[PET-MAD-S 1.6 (machine-learned potential)] Al4 Ca3 Pd4 [#121], Vac_Al[0], 33-atom cell, from the pure elements: defect formation energy = 1.52 eV
[r2SCAN] Hf20MoGe11 [Amm2]: lattice constant a = 11.14 Å, lattice constant b = 13.79 Å, lattice constant c = 7.965 Å
[PET-OMAD-S (machine-learned potential)] W4ZrTiMo2S16 [Amm2] (remark: doubtful: it includes the strain energy of another functional's geometry): energy of mixing from W2TiMoS8 and W2ZrMoS8 in the Pmm2 structure = 1.256 meV/atom
[optB88-vdW] K3TaSe2Po2 [Fmm2], I substituting for Po, 1 in 8: theoretical widest gap near the Fermi level = 1.236 eV, theoretical gap between filled and empty levels = 0.099 eV
[HSE06] Al1 B2 P3 [#25], Vac_B[0] (site 3 of 3), 48-atom cell, from the pure elements (remark: doubtful: it includes the strain energy of another functional's geometry): defect formation energy = 3.08 eV
[PBEsol] Al3 Co7 Fe2 [#71]: net moment = 1.14 μB per atom
[HSE06] Y2Sc5InN8 [R3m], neutral Sc vacancy (site 2 of 5), 48-atom cell (remark: doubtful: the moment doesn't fit the electron count, so bands are partly filled on this k-mesh): theoretical widest gap near the Fermi level = 1.057 eV, theoretical gap between filled and empty levels = 0.000 eV, net spin moment of the cell = 2.5 μB, largest spin moment on one atom = 0.480 μB
[r2SCAN] Li2CaGe [Fm-3m], (110) surface, 13.9 Å film: density of states within about 0.2 eV of the Fermi level = 0.073 states/eV per atom
[PBEsol] Cr1 O6 Os1 Tl1 [#149] (remark: without LO-TO splitting): top optical phonon = 682 cm⁻¹
[HISS] Al1 Sb1 Ti4, thin (110)-oriented layer, about 10 Å thick (on the ordered crystal's own axes): theoretical band gap = 0.00 eV
[LDA] TlCuF3 [I4/mcm] (remark: doubtful: it includes the strain energy of another functional's geometry): energy of formation = -1.74 eV per atom
[r2SCAN] La2Pt2Si3Ge [Amm2]: density of states within about 0.4 eV of the Fermi level = 0.333 states/eV per atom, shear modulus (Hill average) = 60.71 GPa, Young's modulus (Hill average) = 155.7 GPa, energy of mixing from LaPtGe2 and LaPtSi2 in the Cmcm structure = -23.62 meV/atom, Poisson's ratio (Hill average) = 0.282, longitudinal speed of sound in a polycrystal = 4.838 km/s
[PBEsol] Mg3Sc12Zr [P4/mmm], La substituting for Sc (site 2 of 5), 1 in 24: substitution energy = 0.36 eV
[r2SCAN] FeNbGe2 [P4/nmm], (100) surface, 7.2 Å film: net moment = 0.66 μB per atom
[r2SCAN] Gd1 Pt1 Si1 [#109], (1 1 0) face, 5.8 Å film: density of states within about 0.2 eV of the Fermi level = 0.609 states/eV per atom, spin polarisation near the Fermi level = -9.77 %, largest spin moment on one atom = 6.851 μB
[r2SCAN] Ni1 Si1 [#59], Co_Ni, 1 in 16: lattice constant a = 2.968 Å, lattice constant b = 3.263 Å, lattice constant c = 4.663 Å, mean distance from the doped site to its 6 nearest neighbours = 2.322 Å, change in volume per atom = -0.136 %
[HSE06] Al2 Cu5 Ga1 [#139], (1 0 0) face, 4.2 Å film: density of states within about 0.2 eV of the Fermi level = 0.253 states/eV per atom
[MACE-MPA-0 (machine-learned potential)] C1 La3 Sb1 [#221]: volume = 27.0 Å³ per atom
[HSE06] CsAgBr2, (100) film, about 10 Å thick, with Au for the outermost Ag: ionization potential = 6.39 eV
[r²SCAN+SOC] Ga1 Mg1 Pt5 [#123], As_Ga, 1 in 4: substitution energy = -0.04 eV
[r2SCAN] O4 Sn1 Sr2 [#138], Ag_Sr, 1 in 8: lattice constant a = 5.744 Å, lattice constant c = 12.52 Å, mean distance from the doped site to its 7 nearest neighbours = 2.643 Å, change in volume per atom = -0.864 %
[HSE06] Ga3B2NP4 [R3m]: theoretical band gap = 0.44 eV
[HSE03] Mo5 Ta2 Ti1 [#139], Ti_Mo[0] (next to 8 Mo), 32-atom cell: density of states within about 0.4 eV of the Fermi level = 0.824 states/eV per atom
[HSE06] Ir1 Mg3 Pt2 Y3 [#189], (10-10) face, 18.9 Å film: theoretical band gap = 0.00 eV
[PBEsol+SOC] CmO2 [#225], (1 1 0) face, 9.5 Å film (remark: doubtful): work function = 4.38 eV
[TM] Bi1 Ge1 Pd1 [#12]: density of states within about 0.2 eV of the Fermi level = 0.361 states/eV per atom
[PBEsol] ZrSnS2Te2, sheet: theoretical gap between filled and empty levels = 0.000 eV
[r²SCAN+rVV10+SOC] Ru1 Sn3 Sr1 [#107], Pb_Sn (6-fold site), 1 in 15 (remark: doubtful: the cells may differ in a second way, such as a distortion that only some of them made, so their differences needn't come from the stated change): density of states within about 0.4 eV of the Fermi level = 0.566 states/eV per atom
[r²SCAN+SOC] In1 Rh4 Sn6 [#121]: density of states within about 0.4 eV of the Fermi level = 0.356 states/eV per atom
[r2SCAN] VCo3 [Pm-3m], Nb substituting for Co, 4.17% Nb: density of states within about 0.4 eV of the Fermi level = 0.879 states/eV per atom
[r2SCAN] Al1 N1 V6 [#148]: theoretical band gap = 0.00 eV
[optB88-vdW] Hf1 Te4 Ti1 [#10], In_Hf, 1 in 4: density of states within about 0.4 eV of the Fermi level = 0.452 states/eV per atom